DFT results

GFN1-xTB (tight binding) run on InGa₂N₃ in Cm, -1% isotropic strain within the (100) plane finished: energy relative to the unstrained structure = 1.312 meV/atom, average in-plane stress (σxx + σyy)/2 (tensile > 0) = -1.492 GPa
PBE+D3(BJ) run on SbVTe4 in Pmn21 finished: density of states within about 0.4 eV of the Fermi energy = 0.733 states/eV per atom
DFT-PBEsol run on CdGeBi₄P₂ in P6̄m2, under 3 GPa pressure finished: volume = 24.5 Å^3/atom
r2SCAN+rVV10 run on ZrHfO₄ in P3̄m1, cell parameters taken from ZrTiO₄ finished: theoretical band gap = 4.73 eV
DFT-PBEsol run on MoSeTe, nanosheet, biaxially strained in plane by +1.2% (remark: doubtful) finished: ionization potential (IP) = 5.58 eV
DFT-PBE run on NbMoIr3Co3 in Pm finished: ΔEf = -0.30 eV atom⁻¹
Stillinger-Weber (force field) run on CdHgZn2S4 in P3m1, -1% biaxial strain in the (10-10) plane finished: volume = 22.0 Å^3/atom
rev-vdW-DF2 run on SnGe₃SSe₃ in Pm finished: hole eff. mass (directional harmonic avg.) = 0.311 m₀